r2SCAN+rVV10 gives a gain peak (mostly the O-H stretch of hydrogen-bonded OH bonded to Si) in the infrared difference spectrum (after less before, reacting groups only, field normal to the surface, 20 cm-1 line width) of the step O-H* + MoOCl4 → O-MoOCl3* + HCl on α-cristobalite SiO2(101) with 4.9 single silanols per nm² (1.6 nm² cell) (remark: such values missed their lab check in r2SCAN+rVV10; the product may have lower forms) a harmonic wavenumber of 3672 cm-1.